Calculated properties

Q: What does r²SCAN+rVV10 with HSE06 band edges give for orthorhombic YGe(001)/orthorhombic AlGaN₂(010) [wurtzite (10-10)] (remark: this method failed a lab check: a barrier's change between two metals on one substrate)?
A: The electron barrier is 1.62 eV and the hole barrier is 2.77 eV.

Task: estimate the r²SCAN+rVV10 with HSE06 band edges result for hexagonal Hf(0001)/cubic Na₂S(111) (remark: this method failed a lab check: a barrier's change between two metals on one substrate).
Answer: electron barrier 0.250 eV and hole barrier 3.34 eV

Task: estimate the r²SCAN+rVV10 with HSE06 band edges result for orthorhombic InVO₄(112) with a tetragonal BaHBr(001) overlayer.
Answer: valence offset (film less substrate) 1.39 eV and conduction offset (film less substrate) 0.818 eV

Q: What does r2SCAN give for the Rh₂Si/InAs(001) metal-semiconductor junction?
A: The interface energy is 1.11 J/m².